First-principles data

Calculations on the (11-20) surface of FePd3 (R-3m) (5.4 Å film) with HSE06 (remark: doubtful: the cells may be in different spin or electronic states, so their differences needn't come from the stated change) yield an electronic DOS in a window of about ±0.2 eV centered on the Fermi energy of 0.416 states/eV per atom, a spin polarisation in the vicinity of the Fermi level of -47.42 % and a maximum site-projected spin moment of 3.487 μ_B.

Calculations on Pb substituting for Bi (3-fold site) in Bi2OS2 (Cmc21) (1 in 12) with PBEsol yield a substitution energy E_sub of 0.77 eV.

Calculations on a neutral Ag-on-Zn antisite (site 1 of 2) in AgCuZn2 (I-4m2) (36-atom cell) with r2SCAN yield a mean outward relaxation of the nearest neighbours around the defect of 0.036 Å and a maximum host-atom displacement of 0.070 Å.

With r2SCAN, we obtain for HfZr2Sc3CoBi2 (Amm2) a mean interatomic distance between scandium and its 2 nearest neighbouring atoms of 2.636 Å.

Calculations on substitutional In on the Mg site (In_Mg) (next to 6 Mg and 8 Y) in Mg₃Y₄Ga (P4/mmm, no. 123) (substituted fraction x = 1/12) with optB88-vdW yield an electronic DOS in a window of about ±0.4 eV centered on the Fermi energy of 0.866 states/eV per atom.

With LDA, we obtain for the (112̄0) face of Hf₂AsP (R3m, no. 160) (10.9 Å thin film) an electronic DOS in a window of about ±0.2 eV centered on the Fermi energy of 0.506 states/eV per atom.

Calculations on MnIrCoPb (Imm2) with r2SCAN yield a magnetization M of 1.32 μB per atom.

Calculations on NaErO₂ (R3̄m, no. 166) with OFR2 yield a maximum site-projected spin moment of 2.820 μ_B.

With r2SCAN, we obtain for the (100) face of UFe₂CSi (Cmcm, no. 63) (7.3 Å thin film) (remark: doubtful: the cells may be in different spin or electronic states, so their differences needn't come from the stated change) an electron work function of 4.20 eV.

With HSE06, we obtain for the (100) surface of Ni7GaP2 (I4/mmm) (3.6 Å film) (remark: doubtful: it includes the strain energy of another functional's geometry) a surface energy per unit area of 1.73 J/m^2.

Calculations on AgIn3Sb2Te2 (P-4m2) with N12 yield a bulk modulus of 40 GPa.

Calculations on Ta2RuPdSn2 (I-42d) with r²SCAN+rVV10 yield an atomic volume of 19.6 A^3/atom.

Calculations on substitutional Ge on the In site (Ge_In) (site 1 of 2) in Pd₁₂In₃Sn (P4/mmm, no. 123) (substituted fraction x = 1/6) with N12 (remark: doubtful: it includes the strain energy of another functional's geometry) yield a substitution energy E_sub of 0.11 eV.

Calculations on neutral interstitial N (Nᵢ) in TiAl₇ (P2/m, no. 10) (in the titanium-rich limit, using a cell of 32 atoms) with PBEsol yield an E_form of -0.98 eV.

Calculations on the (110) face of Li₄UO₅ (I4/m, no. 87) (14.2 Å thin film) with PET-OMat-S (machine-learned potential) yield a surface energy per unit area of 0.46 J/m^2.

Calculations on the (101̄0) face of Ca₂Ag (P6̄2m, no. 189) (14.1 Å thin film) with r²SCAN+SOC (remark: doubtful) yield an electronic DOS in a window of about ±0.2 eV centered on the Fermi energy of 0.777 states/eV per atom.